Computed values

crystal  case  functional  remark  result
Mn_Ni substitutional defect at the Σ11 (113) symmetric [1-10]-tilt grain boundary in fluorite NiSi2  Ni substitutional site, 1.9 Å off the boundary plane, 1 solute/0.72 nm²  r²SCAN  not checked against measurements  segregation energy from substitutional solution in the NiSi2 bulk (negative when the solute is bound) 1.06 eV
substitutional Cl at a Si site of the coincidence interface joining Si-terminated NiSi2(111) to N-terminated TiN(111)  one solute per 0.88 nm² of interface, lattice-matched at 7:12 surface cells with a 10.9° twist, mismatch strain of -2.8% and -2.8% taken up by TiN  RPBE  not checked against measurements; an idealized interface, with no sites tried inside the TiN; the solute relaxes over 1 Å off that site  E_seg at the most stable segregation site, relative to a substitutional site in bulk NiSi2 (negative if bound) -1.59 eV